Simulation summary

GGA-PBEsol predicts that neutral mercury on the indium site in Hg2InRbTe4 (I222) (32-atom supercell) has a largest single-site spin moment (m_max) of 0.087 μB.
r2SCAN+rVV10 gives an iron dopant on a tantalum site in L12 Rh3Ta (1 out of 8) an electronic density of states near the Fermi level (within about 0.4 eV) of 0.608 states/eV per atom, a spin polarization near E_F of 4.77 %, a net spin magnetization integrated over the cell of 4.295 μB and a largest single-site spin moment (m_max) of 3.550 μB.
GGA-PBEsol predicts that Ca4Co3MgS8 (Fmm2) has a V/N of 18.2 Å^3/atom.
r2SCAN meta-GGA predicts that the (10-10) face of AlCa2Zn3 (P63/mmc) (slab thickness = 9.6 Å) has a work function of 2.82 eV.
r2SCAN meta-GGA gives an antimony dopant on a sulfur site in ordered BeS0.5Se0.5 (I-42d) (1 out of 8) an energy of substitution of 4.17 eV.
MS-B86bl predicts that RhPt2Zn4 (I4/mmm) has an electronic density of states near the Fermi level (within about 0.4 eV) of 0.281 states/eV per atom.
HSE06 hybrid DFT gives CoIrMo2 (P4/mmm) an electronic density of states near the Fermi level (within about 0.2 eV) of 0.410 states/eV per atom and a mean Fermi velocity ⟨v_F⟩ of 7.793 10⁵ m/s.
DFT-LDA predicts that the neutral arsenic vacancy (site 5 of 6) in ordered Ga0.375Al0.625As (Pmm2) (pure-element reservoirs, 64-atom supercell) (remark: doubtful: it includes the strain energy of another functional's geometry) has a defect formation energy of 3.79 eV.
r2SCAN meta-GGA gives HfBi2Sb (Cmc21) a V/N of 26.8 Å^3/atom.
r2SCAN meta-GGA gives a neutral Au vacancy in Mg4RhAu2Ag (R-3m) (32-atom cell) an electronic density of states near the Fermi level (within about 0.4 eV) of 0.330 states/eV per atom.
r2SCAN meta-GGA gives Ba2UCoO6 (Fm-3m) (remark: doubtful) a theoretical E_gap of 0.00 eV.
r2SCAN meta-GGA gives a thallium dopant on a germanium site in As2GeTe4 (R-3m) (1 out of 4) (remark: doubtful: it includes the strain energy of another functional's geometry) an energy of substitution of -0.09 eV.
r2SCAN meta-GGA predicts that the (010) face of RhTi (Cmcm) (slab thickness = 9.3 Å) has an average nearest-neighbor distance of 2.565 Å, a separation of the film's two opposite outermost atomic planes of 6.985 Å and a shortest nearest-neighbor distance of 2.504 Å.
r2SCAN+SOC gives a neutral hydrogen interstitial in InMgZr2 (I4/mmm) (pure-element reservoirs, 32-atom supercell) a defect formation energy of -0.66 eV.
r2SCAN+rVV10+SOC gives the neutral aluminum vacancy (12-fold site) in Al5RhY (P4/mmm) (56-atom supercell) an electronic density of states near the Fermi level (within about 0.4 eV) of 0.271 states/eV per atom.
HSE06 hybrid DFT predicts that a (010) slab of Si4Sr5 (thickness ≈ 7 Å) (remark: doubtful: this k-mesh is coarse for a metal) has a work function of 3.19 eV.
HISS gives neutral platinum on the tin site in PtSe6Sn2 (P-31m) (27-atom supercell) a theoretical maximum gap around the Fermi energy of 1.656 eV and a theoretical highest occupied to lowest unoccupied eigenvalue gap of 1.656 eV.
GGA-PBEsol gives the (010) face of BiGaSe3 (P21/m) (slab thickness = 11.7 Å) a theoretical E_gap of 1.18 eV.
WC predicts that Rh substituting for Zn in chalcopyrite ZnSiP2 (I-42d) (1 in 8) (remark: doubtful) has a net spin magnetization integrated over the cell of 0.183 μB and a largest single-site spin moment (m_max) of 0.053 μB.
GGA-PBEsol gives the (100) face of ordered Ga0.2Al0.8As (I-4m2) (slab thickness = 4.0 Å) a VBM depth below vacuum of 5.58 eV.
GGA-PBEsol gives a calcium dopant on a strontium site (16-fold site) in Ag11Sr3 (C2/m) (1 out of 6) an electronic density of states near the Fermi level (within about 0.4 eV) of 0.346 states/eV per atom.
PET-OMat-S (machine-learned potential) gives CuGeNi2O6 (R3) an elastic stiffness constant C44 of 72.99 GPa, an isotropic Poisson ratio (VRH) of 0.306, a longitudinal acoustic velocity (polycrystalline average) of 6.824 km/s, a speed of sound (shear waves, polycrystal) of 3.610 km/s and a Debye characteristic temperature from elastic data of 560.7 K.
HSE06 hybrid DFT gives a hafnium dopant on a titanium site in Ag2Cu2S4Ti (I-42m) (1 out of 4) (remark: doubtful: it includes the strain energy of another functional's geometry) an energy of substitution of -0.05 eV.
r2SCAN+rVV10 gives Cl3MoO (P21/c) a unit-cell parameter a of 5.642 Å, a b-axis length of 13.39 Å and a c-axis length of 6.023 Å.